RPBE//r2SCAN+rVV10 run on Mo(110) with a terrace O density of 0.9 per nm², etch step *MoO2 + *O → MoO3(g) (the Mo is an adatom, and takes O from the terrace), 1.12 nm² cell (remark: not checked against measurements; its electronic state is in doubt) finished: energy change of reaction through to fully separated products = 5.08 eV, reaction energy with the adsorbed products as the final state = 0.86 eV, energy of the desorbed gaseous product relative to its adsorbed state = 4.22 eV
RPBE//r2SCAN+rVV10 run on Si(100)-(2×1), with one Br on each dimer atom, etch step (*Si)SiBr3 → *SiBr + SiBr2(g) (SiBr2 leaving; once the site has reacted with 2 HBr), 1.18 nm² cell (remark: not checked against measurements; includes the strain of a crowded layer) finished: reaction energy with the adsorbed products as the final state = -0.98 eV
optB88-vdW//rev-vdW-DF2 run on CH3C(CH2)(O)C(CH2)CH2* dissociation to CH3C(CH2)(O)C(CH)CH2* + H* at the (10-11) surface of ruthenium (remark: not checked against measurements) finished: energy change of the surface reaction, each species adsorbed on its own = -0.20 eV
optB88-vdW//rev-vdW-DF2 run on reaction Al(Me-amd)(CH3)2* → Al(Me-amd)(CH3)* + CH3* on Rh(111), Me-amd: N,N'-dimethylacetamidinate (remark: this method puts whole depositions too far uphill) finished: energy change of the surface reaction, each species adsorbed on its own = -0.33 eV
r2SCAN+rVV10 run on non-crystalline HfAl2O5, reaction Hf-O + H2O → Hf-OH + H-O of one molecule with one Hf-O bond, lowest found in a search over such bonds (remark: this method missed its lab check on reaction energies; a learned potential made the glass; the search is unsure in glasses with a metal; the attacked bond doesn't fully break) finished: net reaction energy E_rxn (reference: molecule in vacuum and empty glass matrix, negative values favorable) = -1.50 eV
RPBE//rev-vdW-DF2 run on the reaction WO(C2H4)Cl3* → WOCl3* + C2H4* on W(110) (remark: this method puts whole depositions too far uphill; a bond is so stretched that an adsorbate may be little more than its pieces) finished: energy change of the surface reaction, each species adsorbed on its own = -1.39 eV
rev-vdW-DF2 run on scission of surface-bound CCO into surface-bound CO and a carbon adatom on Ir(211) (remark: not checked against measurements) finished: energy change of the surface reaction, each species adsorbed on its own = -1.06 eV
optB88-vdW//rev-vdW-DF2 run on CH3C(CH)NC* dissociation into CH3CCH* and CN* on the Ni/Si-terminated NiSi(111) surface (remark: not checked against measurements; the surface itself rearranges) finished: energy change of the surface reaction, each species adsorbed on its own = -0.48 eV
optB88-vdW//r2SCAN+rVV10 run on methylated amorphous SiO2 (a model of SiOCH), with 2.8 Si-CH3 and 1.4 OH per nm², reaction O-H* + Ru(EtCp)(dmpd) → O-Ru(EtCp)* + Hdmpd (Ru(EtCp)(dmpd) = (2,4-dimethylpentadienyl)(ethylcyclopentadienyl)ruthenium) at a full inhibitor layer of butylphosphonic acid (bound by BuPO3H2 + OH* → PC4H10O3* + H2O; 0.7 per nm²), 1.45 nm² cell (remark: not checked against measurements; one patch of a glass that a learned potential made; the slab may have a lower form) finished: ΔEr for forming the adsorbed products from the non-interacting reactants = -0.03 eV, overall reaction energy, separated reactants to separated products = 1.38 eV
r2SCAN+rVV10//rev-vdW-DF2 run on the reaction MoF6* + SiCl3* → MoF5* + SiCl3F* on Si-terminated Mo3Si(110) (remark: this method puts whole depositions too far uphill) finished: energy change of the surface reaction, each species adsorbed on its own = -0.41 eV
r2SCAN+rVV10//rev-vdW-DF2 run on reaction Rh(acac)* + H* → Rh* + Hacac* on Al/Rh-terminated RhAl(110), Hacac: acetylacetone (enol), acac: acetylacetonate (remark: this method puts whole depositions too far uphill) finished: energy change of the surface reaction, each species adsorbed on its own = 1.00 eV
optB88-vdW//rev-vdW-DF2 run on reaction TiCpCl2* + Al(CH3)2Cl2* → Ti(CH3)CpCl2* + Al(CH3)Cl2* on Al-terminated Al3Ti(110) (remark: this method puts whole depositions too far uphill) finished: energy change of the surface reaction, each species adsorbed on its own = 0.44 eV